First-principles data

Compound, Space group, Theory, Remark, m_e* [m₀]
Li4CuNBr2, Immm, PBEsol, doubtful, 0.39